DFT results

Formula; Space group; Case; Method; Remark; Result
cubic VMnFeSn; F-43m, no. 216; -; PBEsol; -; lowest optical phonon at the zone centre (negative if imaginary) 162.3 cm⁻¹
tetragonal ZrTi2Si2; P4/mbm, no. 127; -; r2SCAN; -; density of states within about 0.2 eV of the Fermi level 0.744 states/eV per atom
trigonal CaV2O6 (calcium metavanadate); P-31m, no. 162; -; r2SCAN; -; "lattice constant a 4.933 Å; lattice constant c 5.037 Å; density 3.723 g/cm³; mean distance to the nearest neighbour 1.922 Å"
rhombohedral CaYB2S6; R-3, no. 148; -; SevenNet-0 (machine-learned potential); without LO-TO splitting; highest zone-center phonon 738 cm⁻¹
cubic CoPdAs; F-43m, no. 216; -; PBEsol; -; bulk modulus 177 GPa
Mn2Co4SiGe; P4/mmm; -2% biaxial strain in the (001) plane; PBEsol; -; magnetic moment 1.25 μB per atom
tetragonal Ir4ZnGa3; P4/mmm, no. 123; -; SCAN; -; density of states within about 0.2 eV of the Fermi level 0.134 states/eV per atom
Pt2Ni2AgRu3; Pmm2; -; r2SCAN; -; "density 13.96 g/cm³; mean distance to the nearest neighbour 2.566 Å"
Ga3B3As4Sb2; P3m1; -; r2SCAN+D3(BJ); doubtful: it includes the strain energy of another functional's geometry; formation energy 0.08 eV per atom
trigonal HfSn4Se10; P-3m1, no. 164; +1% biaxial strain in the (0001) plane, other dimensions held; r2SCAN+rVV10; -; hole mass (harmonic mean over directions) 0.825 m_e
Ba2AgB2Se6; C2/m; -; MACE-MPA-0 (machine-learned potential); without LO-TO splitting; highest zone-center phonon 695 cm⁻¹
triclinic C17H10N5O8Te4; P-1, no. 2; -; optB86b-vdW; doubtful; hole mass (harmonic mean over directions) 1.074 m_e
CuNb2O6; P42/mnm; -; HSE12; -; largest spin moment on one atom 0.821 μB
tetragonal TiTa4W5; P4/mmm, no. 123; -; r2SCAN; -; density of states within about 0.2 eV of the Fermi level 0.901 states/eV per atom
monoclinic SnGeSi4N8; Pm, no. 6; -0.5% uniaxial strain along [100]; GFN1-xTB (tight binding); -; volume 11.8 Å³ per atom
rhombohedral LaF2I; R-3m, no. 166; -; rev-vdW-DF2; doubtful: two programs disagree under rev-vdW-DF2; theoretical band gap 3.21 eV